Computed values

Q: What does optB88-vdW//rev-vdW-DF2 give for CH3NH adsorbed on the Ir(111) surface (remark: the same calculation in rev-vdW-DF2 missed its lab check)?
A: The ΔEf (vs. CH4(g), NH3(g), H2(g)) is 0.30 eV.

Q: What does optB88-vdW//rev-vdW-DF2 give for SiCl adsorbed on the Cu(111) surface (remark: the same calculation in rev-vdW-DF2 missed its lab check)?
A: The ΔEf (vs. SiH4(g), HCl(g), H2(g)) is -0.98 eV.